Simulation summary

nickel–gold neutral-atom pair in isolation, lowest-energy electronic solution found, classical scattering integral over the repulsive part of the pair potential, Au impact on Ni at rest, energy as E_lab; scalar-relativistic r2SCAN (remark: not checked against measurements); nuclear stopping cross section (at 436 eV): 681 eV Å²; nuclear stopping cross section (at 1307 eV): 1320 eV Å²; nuclear stopping cross section (at 4356 eV): 2510 eV Å²; nuclear stopping cross section (at 13068 eV): 4240 eV Å²
W2C (space group #162), interstitial Mo (Mo_i) diffusion; r2SCAN; Bader charge of Mo (at the transition state): 0.02 e; magnetic moment of Mo (at the transition state): 0.0 μB; relaxation volume (at the transition state): 20.2 Å³; shortest Mo-C distance (at the transition state): 2.26 Å; shortest Mo-W distance (at the transition state): 2.46 Å
entrance-channel complex of the gas-phase MoO2F2 + H2O → MoO(OH)2F2 addition, spin multiplicity 1; ωB97M-V//ωB97X-D3(BJ) (remark: not checked against measurements); enthalpy at 298 K relative to the separated reactants: -48.1 kJ/mol
α-cristobalite SiO2(101) with 4.9 single silanols per nm², Al atom (bonded to 3 Cl, and to O of the surface) of intact adsorbed AlCl3, coverage 0.61 per nm²; r2SCAN on r2SCAN+rVV10 geometries; Bader charge of Al (ground state): 2.41 e; Bader charge of Al (with the core hole, counting its charge): 2.65 e; adsorbate's gain of Bader electrons with the core hole (which overstates the charge transfer): 0.13
bare (111) face of Pt, one impact of a neutral 14.3 eV Xe atom, 45° off-normal incidence, aimed along a line 1.61 Å from one top-layer Pt atom and 0.84 Å from another, substrate temperature 0 K; r2SCAN molecular dynamics (remark: one trajectory, not a mean); greatest depth of the Xe (below the host's highest atom, negative above it): -1.82 Å; closest approach of the projectile to any Pt atom: 2.07 Å; greatest recoil energy of any of the slab's Pt atoms: 2.46 eV
monoclinic (P21/c) HfO2 with Lu on 3.12% of the cation sites and Nb on 3.12% of the cation sites, stress-free, one quasi-random Hf30LuNbO64 cell; r2SCAN+rVV10; monoclinic angle: 99.3 degrees; volume per cation site: 34.27 Å³
freestanding Hf0.5Zr0.5O2 membrane with (001) faces and 6 cation layers, derived from the monoclinic P21/c polymorph, alternating Hf and Zr planes, 2 O replaced by NH per 27 Å² cell on each surface; HSE06 on r2SCAN+rVV10 geometries (remark: not checked against measurements; sensitive to the arrangement of H); magnitude of the difference between its faces' vacuum levels: 0.44 eV; change in ionisation energy from the bare film (from the bulk band edge, mean of both faces): -1.73 eV
(100) face of tungsten with one arsenic atom incorporated substitutionally in its first atomic layer; RPBE on rescaled rev-vdW-DF2 geometries (remark: the same calculation in rev-vdW-DF2 missed its lab check on pure metals; metastable, as the impurity lies lower away from the site); substitution energy (As taken from gaseous AsH3 minus 3/2 H2, W returned to solid W): -2.10 eV; segregation energy (from the like site 4.6 Å deep, negative if this site is favored): -3.92 eV
Ni(Me-amd)2 adsorbed on Ni/Si-terminated NiSi(111), Me-amd: N,N'-dimethylacetamidinate; detailed balance with unit sticking on rev-vdW-DF2 (remark: this method missed its lab check on binding energies); log10 of the desorption rate constant in s⁻¹ (200 °C): -28.4; log10 of the desorption rate constant in s⁻¹ (300 °C): -19.6; log10 of the desorption rate constant in s⁻¹ (400 °C): -13.4
amorphous InGaZnO_x (In/Ga/Zn molar ratio 1/3/2), H atom (of a hydroxyl; nearest O at 0.971 and 2.12 Å; its O has Zn at 2.08 Å (which has 5 O), In at 2.27 Å (6 O), In at 2.32 Å (6 O)) at interstitial H (charge +1; as a hydroxyl; nearest metals Zn at 2.4 Å, In at 2.5 Å, In at 2.8 Å, Ga at 2.9 Å and Zn at 2.9 Å); LAK on r2SCAN geometries (remark: such values missed their lab check, which had only other elements; a learned potential made the glass); quadrupole coupling C_Q of ²H: 0.286 MHz; field-gradient asymmetry η: 0.04
conversion of the ring species cyclo[CH2CH2CH2CH2CH]* to cyclo[CH2CH2CH2CHCH]* with release of H* onto Ir(111); RPBE//rev-vdW-DF2 (remark: not checked against measurements); reaction energy (each species adsorbed separately): -0.30 eV
elementary step C2H6* → 2CH3* on silicon-terminated PtSi(011) (indexed with b < a < c); r2SCAN+rVV10//rev-vdW-DF2 (remark: not checked against measurements); reaction energy (each species adsorbed separately): -2.00 eV
β-Si3N4(0001) with 6.0 NH2 and 6.0 NH per nm², etch step ClF3(g) → ClF2 (near the surface, with no covalent bond to it) + F (held as an anion, near the surface but with no covalent bond to it), with none of the surface's bonds parted (the first reaction of ClF3 near the Si-N back bond (to *NH) of (*N)2(*NH)SiF), 1.50 nm² cell; HSE06-D3(BJ)//r2SCAN+rVV10 (remark: not checked against measurements; its electronic state is in doubt); reaction energy (from the separated reactants to the product): 0.15 eV
CoCp(CO)2 adsorbed on fluorinated monoclinic HfO2(001), with 7.6 bridging F per nm², coverage 0.95 per nm², intact; rev-vdW-DF2//r2SCAN+rVV10 (remark: not checked against measurements; one of several forms of this termination; the surface is metastable, as it has a lower form); adsorption energy (negative if bound): -0.77 eV
low-density amorphous structure of InGaZnO4 at 5.24 grams per cubic centimetre, Ga atom (bonded to 4 O; 2.70 Å from the defect) at an O vacancy holding one H (charge -1; as H on metal; the missing O was bonded to 2 In and 1 Ga; nearest metals In at 1.6 Å, In at 2.0 Å, In at 2.9 Å, In at 3.5 Å and Ga at 3.5 Å); r2SCAN (remark: such values missed their lab check; a learned potential made the glass; metals trap two of the electrons, and in HSE06 such forms are almost never as stable as charge +1); quadrupole coupling C_Q of ⁷¹Ga: 8.9 MHz; field-gradient asymmetry η: 0.22
C14 Laves phase ScRe2, relaxed using the r2SCAN functional; PBEsol; ballistic conductance per area (across the (0001) plane): 0.673 ×10¹⁵ S/m²; ballistic conductance per area (across the (10-10) plane): 0.543 ×10¹⁵ S/m²; ballistic conductance per area (across the (11-20) plane): 0.557 ×10¹⁵ S/m²; ballistic conductance per area (across the (10-11) plane): 0.614 ×10¹⁵ S/m²
gas-phase dissociative ionization e⁻ + SiH(NsBu2) → SiH⁺ + NsBu2 + 2 e⁻; PBE0-D3(BJ)//ωB97X-D3(BJ) (remark: not checked against measurements); thermochemical threshold energy at 0 K: 11.94 eV
H-transfer step from adsorbed CHCHCHCHCHCHCCH to the Cu(111) surface, CHCHCHCHCHCHCCH* → CHCHCHCHCHCHCC* + H*; rev-vdW-DF2; C-H distance in the transition state (breaking bond): 1.55 Å; magnitude of the transition state's imaginary frequency (rigid slab): 1183 cm-1; net Bader charge on the adsorbate in the transition state: -1.15 e; zero-point correction to the forward barrier: -0.17 eV
single hafnium adatom on a bare TiN(100) surface; transition-state theory on rev-vdW-DF2 with r2SCAN+rVV10's prefactor (remark: the same calculation in r2SCAN+rVV10 missed its lab check on barriers; the program warned about an electronic state); rate per path of hopping in the easiest direction (25 °C): 3.1e+09 s⁻¹; rate per path of hopping in the easiest direction (100 °C): 1e+10 s⁻¹; rate per path of hopping in the easiest direction (250 °C): 3.8e+10 s⁻¹
YSn2 (space group Cmcm), r2SCAN structure, axes c < a < b; LAK; product ρλ of resistivity and mean free path (constant mean free path, along a): 17.8 ×10⁻¹⁶ Ω m²; product ρλ of resistivity and mean free path (constant mean free path, along b): 21.5 ×10⁻¹⁶ Ω m²; product ρλ of resistivity and mean free path (constant mean free path, along c): 12.5 ×10⁻¹⁶ Ω m²; product ρλ of resistivity and mean free path (constant mean free path, from the conductivity's mean over directions): 16.4 ×10⁻¹⁶ Ω m²
monoclinic Hf0.5Zr0.5O2, space group P21/c, doped with aluminum (6.25% of cation sites) and containing 1.56% compensating oxygen vacancies, stress-free, Hf15Zr15Al2O63 SQS supercell, one configuration; LDA (remark: not checked against measurements); theoretical band gap (counting any defect levels): 3.69 eV
amorphous In-Ga-O with In:Ga = 3:1, O atom (neighbours In at 2.12 Å (which has 5 O), In at 2.16 Å (5 O), In at 2.27 Å (5 O), In at 2.34 Å (4 O); 3.14 Å from the defect) at an O vacancy holding one H (charge -1; as H on metal; the missing O was bonded to 4 In; nearest metals Ga at 1.6 Å, In at 2.2 Å, In at 2.3 Å, In at 2.6 Å and In at 3.7 Å); HSE06 ΔSCF on r2SCAN geometries (remark: not checked against measurements; a learned potential made the glass; it may ionize in a larger cell; metals trap two of the electrons, and in HSE06 such forms are almost never as stable as charge +1; without the cell's charged background, about 0.2 eV higher per unit of positive charge); core-level O 1s binding-energy shift (relative to its element's mean in the defect-free film): 0.08 eV
single Ca interstitial in a-C:H with 36% H content, charge state q = 0, lowest-energy site per supercell, averaged over supercells; PBEsol on r2SCAN geometries (remark: not checked against measurements; the glass is a bond-switching model; the glass settled further in some cells; charge or spin leaves the guest in some cells); solution energy (against bulk Ca): 0.45 eV; solution energy (against a free Ca atom): -1.66 eV
elementary step SiH3Br* → SiH2Br* + H* over the silicon-terminated (021) facet of C49-phase TiSi2 (axis convention a < c < b); RPBE//rev-vdW-DF2 (remark: the saddle has no imaginary mode on a rigid slab); energy of the transition state relative to the gas-phase reactant: 0.43 eV
copper interstitial in amorphous SnO2, E_F at midgap; r2SCAN (remark: not checked against measurements; a learned potential made the glass); most stable charge state: 2 e
reaction Mo((CH3)3CN)2Cl2(g) + 2 SiH(CH3)3(g) → Mo(s) + 2 SiCl(CH3)3(g) + 2 CH3C(CH2)CH3(g) + 2 H2(g) + N2(g); CCSD(T) with measured sublimation enthalpies; reaction enthalpy at 298 K: -0.62 eV
calcium–manganese neutral-atom pair in isolation, lowest electronic state found, relative to the separated-atom limit; scalar-relativistic r2SCAN (remark: not checked against measurements); interaction energy (0.5 Å apart): 962.5 eV; interaction energy (0.6 Å apart): 532.8 eV; interaction energy (0.7 Å apart): 289.0 eV; interaction energy (0.8 Å apart): 166.9 eV; interaction energy (0.9 Å apart): 103.2 eV; interaction energy (1 Å apart): 64.87 eV
SiH2Br(ads) → SiH2(ads) + Br(ads) on Si-terminated tetragonal MoSi2(112); r2SCAN+rVV10//rev-vdW-DF2 (remark: not checked against measurements); reaction energy (each species adsorbed separately): -0.56 eV
silicon (100)-(2×1) surface with one OH group and one hydrogen atom per dimer and the groups lined up on one side of the row, band of the antisymmetric deformation of CH3 bonded to Si (6 modes per cell) at the reacting site after the step O-H* + SiMe3(NMe2) → O-SiMe3* + HNMe2, cell area 1.2 nm²; PBEsol (remark: not checked against measurements; the product may have lower forms; rough, from few k-points); infrared intensity (per cell, summed over both in-plane directions): 21 km/mol
gaseous HfHF, name: fluorohydridohafnium; PBE0-D3(BJ)//ωB97X-D3(BJ) (remark: not checked against measurements); vertical ionization energy: 7.39 eV; adiabatic ionization energy: 7.12 eV; vertical electron affinity: 0.70 eV; adiabatic electron affinity: 0.71 eV; anion vertical detachment energy: 0.83 eV
the gas-phase dissociation HfF3(NH2) → HfF2(NH2) + F; B2GP-PLYP-D3(BJ)//ωB97X-D3(BJ) (remark: not checked against measurements); bond dissociation energy at 0 K: 6.91 eV
N2 on pristine freestanding graphene, not dissociated, surface concentration 0.77E14 cm-2; r2SCAN+rVV10; net Bader charge on the adsorbate: -0.01 e; work function change on adsorption: 0.01 eV